First-principles data

DFT (PBEsol) gives AlBiInP [R3m] (same cell size and shape as InAlPSb) a lowest optical phonon at the zone centre (negative if imaginary) of 36.54 cm⁻¹.

r2SCAN meta-GGA predicts that Cu2InO4Sc [P-3m1] has a lowest optical phonon at the zone centre (negative if imaginary) of 44.63 cm⁻¹.

Stillinger-Weber (force field) predicts that ordered CdS0.5Se0.5 [R3m] (+1.5% (0001) biaxial strain) has a lowest optical phonon at the zone centre (negative if imaginary) of 84.16 cm⁻¹.

PET-OMAD-S+D3(BJ) (machine-learned potential) predicts that Sb2S3 [R-3m] has a lowest optical phonon at the zone centre (negative if imaginary) of 55.47 cm⁻¹.

GFN1-xTB (tight binding) gives Ga4InN6Y [Cm] a lowest optical phonon at the zone centre (negative if imaginary) of 68.82 cm⁻¹.

EAM (force field) predicts that TaW5 [Cmmm] has a lowest optical phonon at the zone centre (negative if imaginary) of 101.8 cm⁻¹.

GFN1-xTB (tight binding) predicts that ordered Ge0.25Si0.75 [P2/m] (+1.6% (001) biaxial strain) has a lowest optical phonon at the zone centre (negative if imaginary) of 70.47 cm⁻¹.

PET-MAD-S 1.6 (machine-learned potential) gives BaBiClO2 [Cmcm] (same cell size and shape as PbBiO2Cl) a lowest optical phonon at the zone centre (negative if imaginary) of 72.21 cm⁻¹.

DFT (PBE) predicts that Ag6InSn [P4/mmm] has a lowest optical phonon at the zone centre (negative if imaginary) of 58.04 cm⁻¹.

optB86b-vdW predicts that fluorite-type CoSi2 [Fm-3m] (shear strain of +4.5% between the [001] and [110] directions) has a lowest optical phonon at the zone centre (negative if imaginary) of 317.6 cm⁻¹.

MACE-MPA-0 (machine-learned potential) predicts that AlGaMg3O6 [R3m] has a lowest optical phonon at the zone centre (negative if imaginary) of 77.88 cm⁻¹.

PET-MAD-S 1.6 (machine-learned potential) predicts that gamma-MoC [P-6m2] has a lowest optical phonon at the zone centre (negative if imaginary) of 506.3 cm⁻¹.